With r2SCAN-D4//ωB97X-D3(BJ), we obtain for the gas-phase dissociative ionization e⁻ + AuMe3(PMe3) → AuMe3⁺ + PMe3 + 2 e⁻ (remark: not checked against measurements) a thermodynamic threshold (T = 0 K) of 9.76 eV.
With HSE06 on r2SCAN geometries, we obtain for an O atom (bonded to 2 In and 2 Zn; 3.75 Å from the defect) at interstitial H (charge +1; as a hydroxyl; nearest metals In at 2.8 Å, Zn at 2.9 Å, In at 3.0 Å, Zn at 3.0 Å and In at 3.1 Å) in low-density a-InGaZnO4 (ρ = 5.24 g/cm³) (remark: such values missed their lab check; a learned potential made the glass; includes a lasting rearrangement of the glass) a nuclear quadrupole coupling constant C_Q of ¹⁷O of 3.13 MHz.
Calculations on the reaction Pt(CH3)2(cod)(g) + 2 SiH2Cl2(g) → PtSi(s) + CH2CHCCH(g) + SiCl2(g) + 2 C2H2(g) + 3 H2(g) + 2 CH3(g) + 2 HCl(g) (cod: 1,5-cyclooctadiene) with rev-vdW-DF2 (remark: this method missed its lab check, putting depositions too far uphill) yield an E_elec(products) − E_elec(reactants) of 12.39 eV, a Gibbs reaction energy at 200 °C, all gases at 1 bar each of 5.41 eV, a Gibbs reaction energy at 300 °C, all gases at 1 bar each of 4.17 eV and a Gibbs reaction energy at 400 °C, all gases at 1 bar each of 2.93 eV.
Calculations on wurtzite-type AlN with yttrium substituted on 8.33% of the cation sites (fully relaxed, single Al44Y4N48 SQS, single domain) with r2SCAN+rVV10 (remark: this method missed its lab check) yield a piezoelectric strain coefficient d33 of 7.3 pm/V, a piezoelectric strain coefficient d31 of -3.0 pm/V, a piezoelectric strain coefficient d15 of -3.2 pm/V and a film piezoelectric modulus d33,f under substrate clamping, along c of 5.20 pm/V.
Calculations on Sb on Mo's site in MoSi2 [I4/mmm] with DFT-r2SCAN yield a relaxation volume V_rel calculated with a supercell of 225 lattice sites of 14.3 Å3, a nearest defect atom–Si distance of 2.76 Å and a Bader charge of the Sb defect atom of 0.09 e.
Calculations on the gas-phase dissociative electron attachment e⁻ + Si(vinyl)F → SiF⁻ + C2H3 with CCSD(T)//ωB97X-D3(BJ) (remark: not checked against measurements) yield a thermodynamic threshold (T = 0 K) of 2.83 eV.
With DFT-r2SCAN, we obtain for sulfur trapped by the ruthenium vacancy in cubic ruthenium monosilicide (RuSi) [No. 221] (S coordination: 6 Si + 2 Ru) a minimum S-Si distance of 2.17 Å, a minimum S-Ru distance of 2.48 Å and a distance from S to the nearest ideal Ru lattice site (vacant) of 0.77 Å.
Calculations on OH⁻ formation from gaseous IrO(OH) by electron-induced ion-pair dissociation, leaving IrO⁺ with ωB97M-V//ωB97X-D3(BJ) (remark: not checked against measurements) yield a thermodynamic threshold (T = 0 K) of 12.04 eV.
With ωB97M-V//ωB97X-D3(BJ), we obtain for the gas-phase ion-pair formation e⁻ + IrMe → Ir⁻ + CH3⁺ + e⁻ (remark: not checked against measurements) a thermodynamic threshold (T = 0 K) of 11.19 eV.
With r2SCAN+rVV10, we obtain for a C atom (bonded to 3 H and N) of gaseous ethylmethylamine (HNEtMe) (gas phase, single molecule) a minimum C–H bond length of 1.09 Å, a length of the longest carbon–hydrogen bond of 1.10 Å and an internuclear distance of the carbon-nitrogen bond of 1.45 Å.
With HSE06 on r2SCAN+rVV10 geometries, we obtain for rock-salt Al0.67Sc0.33N with 6.25% of the cations replaced by Be and 2.08% of the N atoms removed for charge neutrality (no applied stress, one SQS realization with cell contents Al29Sc16Be3N47) (remark: not checked against measurements) a highest occupied level relative to that of the wurtzite phase, aligned at the anions of 1.00 eV and a conduction band minimum relative to that of the wurtzite phase, anion-aligned of 0.24 eV.
Calculations on an ordered monolayer of the phosphonic acid C11H23O3P (R-PO(OH)2 → RPO3H* + ½ H2, R = undec-10-enyl) on clean cobalt (0001) surface (3.17 molecules/nm², 1 per cell) with BEEF-vdW on rev-vdW-DF2 geometries (remark: this kind of calculation missed its lab check; such changes were mostly too negative) yield a change in work function after coating (Δφ) of -0.80 eV.
With DFT-r2SCAN, we obtain for InAs (F-43m) with Si replacing 3.12% of the As atoms (5.6×10²⁰ cm⁻³) (periodic neutral dopants, pristine r2SCAN+rVV10 cell) (remark: not checked against measurements) a Δ(E_VBM − E_F) on switching on spin-orbit coupling for the pristine host in the rigid-band approximation (RBA) at the same p-type carrier density of 0.095 eV.
Calculations on the Ti_Si–v_Si center in 4H-silicon carbide (4H polytype, charge -2, spin 1, on the hexagonal site of Si and the quasi-cubic site of Si, about Cs symmetry, nucleus: Si with 4 C at 1.83 to 1.91 Å, 1.83 Å from the atom with the most spin, mean of 2 alike, the 2nd highest in isotropic coupling's size of 3 such) with DFT-HSE06 yield a Voronoi spin population of the atom of 0.008 electrons, a s-projected spin magnetization within the atom's PAW sphere of -0.003 electrons, a p-projected spin magnetization within the atom's PAW sphere of -0.005 electrons and a d-projected spin magnetization within the atom's PAW sphere of 0.009 electrons.
Calculations on Zr_Ag at the (111) intrinsic stacking fault in cubic elemental silver (Ag) [No. 225] with RPBE on rescaled r2SCAN geometries (VASP) (remark: not checked against measurements) yield a segregation energy at the site closest to the fault plane (negative = bound) of 0.025 eV and an E_seg at the most stable site near the fault, negative for binding of 0.003 eV.
Calculations on Ni migration by the interstitial mechanism in monoclinic HfO2 [P21/c] (path: the lowest for long-range travel within one plane, charge 0) with DFT-r2SCAN (remark: not checked against measurements) yield a diffusion energy barrier of 1.84 eV, a migration volume ΔV_m = ∂E_m/∂P of 8.1 Å3, a rate of change of the diffusion barrier with equibiaxial tensile strain in the (001) plane of -118 meV/% and a slope of the hopping barrier versus tensile strain for uniaxial loading along [100] of -77 meV/%.